First-principles data

r²SCAN run on YbNi₂GeP (I4mm) finished: net spin moment = 0.0 Bohr magnetons per atom